According to r²SCAN, In2O3 [C2/m] (at p = 4 GPa) has an average electron effective mass of 0.17 m₀. When In2O3 (Ia-3) at ambient pressure is measured, the electron mass is 0.3 m_e (density-of-states).

At the LDA level, C2Cl4N3P [Cmcm] (at 0.5 GPa) shows an average electron effective mass of 3.37 m₀.

At the vdW-DF-cx level, AgBC4N4 [P-43m] shows an average electron effective mass of 2.77 m₀.

At the r²SCAN+D3(BJ) level, Bi4MgSrO8 [Cm] shows an average electron effective mass of 0.63 m₀.

At the HSE06 level, SrSnO3 [Imma] (+1.2% uniaxial strain along [010]) shows an average electron effective mass of 0.31 m₀.

At the HLE17 level, InAgSe2 [P4_2/m] (uniaxially strained by -0.5% along [100]) shows an average electron effective mass of 0.55 m₀.

At the AM05 level, LuLiO2 [I4_1/amd] shows an average electron effective mass of 0.42 m₀.

At the AM05 level, tungsten bronze Nb5LaK2O15 (under biaxial strain of -3.6% in the (001) plane) shows an average electron effective mass of 0.64 m₀.

At the r²SCAN level, CdAu2SiS4 [I-42m] shows an average electron effective mass of 0.11 m₀.

At the r²SCAN level, ordered Cd0.125Hg0.375Mg0.5S0.25Se0.75 [Cm] (under uniaxial strain of +2% in the [010] direction, other dimensions fixed) shows an average electron effective mass of 0.10 m₀.

According to HSE06, TaKO3 [Pm-3m] (under biaxial strain of -1% in the (110) plane) has an average electron effective mass of 0.40 m₀. When unstrained TaKO3 (perovskite, Pm-3m) is measured, the electron mass is 0.8 m_e (density-of-states, Seebeck coefficient).

According to HSE06+D3, rhombohedral Bi2Te3 [R-3m] (uniaxially strained by +0.8% along [0001]) has an average electron effective mass of 0.12 m₀. Experiment gives unstrained Bi2Te3 (tetradymite, R-3m) an electron mass of 0.58 m_e (density-of-states).

According to r²SCAN, Br [C2/m] (remark: doubtful) has an average electron effective mass of 0.45 m₀.

According to r²SCAN, ordered Cd0.625Zn0.375Se0.75Te0.25 [R3m] (remark: doubtful: the gap is so narrow that the bands may be inverted) has an average electron effective mass of 0.08 m₀.

At the EV93 level, AmCl2 [P21/c] shows an average electron effective mass of 0.91 m₀.

At the PBEsol level, tetragonal NbKO3 (remark: doubtful: the cells may differ in a second way, such as a distortion that only some of them made, so their differences needn't come from the stated change) shows an average electron effective mass of 0.39 m₀.

At the rev-vdW-DF2 level, skippenite (Bi2Se2Te) (uniaxially strained by +1.2% along [0001]) shows an average electron effective mass of 0.12 m₀.

At the SCAN level, ordered Mg0.5Hg0.5S [Pmc2_1] shows an average electron effective mass of 0.19 m₀.

At the PBEsol level, Lu2C3N6 [C2/m] shows an average electron effective mass of 0.76 m₀.

According to mTASK, AsFI2 [Cm] has an average electron effective mass of 0.60 m₀.

According to rVV10, C8H6O4S2W [P-1] (at p = 2 GPa) has an average electron effective mass of 3.24 m₀.

At the HSE06+D3 level, Bi2CdS4 [R-3m] (uniaxially strained by -1.5% along [1-100]) shows an average electron effective mass of 0.24 m₀.

At the r²SCAN level, ZnHg2BeTe4 [R3m] shows an average electron effective mass of 0.06 m₀.

According to HSE06+D3, Kr [Fm-3m] has an average electron effective mass of 0.52 m₀. Experimentally, Kr (solid, Fm-3m) has an electron mass of 0.5 m_e (from Wannier series of methyl iodide impurity, impurity absorption spectra).